DFT results

rev-vdW-DF2 gives the band of the Si-O stretch of OH bonded to Si (mixed with the bend of OH bonded to Si; motion of the slab's own bonds; the lower in wavenumber of 2 such; one mode per cell) at the reacting site before the step O-MoOCl3* + H → O-MoOCl2* + HCl (earlier: MoOCl4 binds at O-H and loses Cl as HCl) on SiO2(101) (α-cristobalite, 4.9 single silanols/nm²) (1.6 nm² cell) (remark: not checked against measurements; less sure, as it couples to atoms that were held) a per-cell infrared absorption intensity for light polarized normal to the surface of 4.7 km/mol.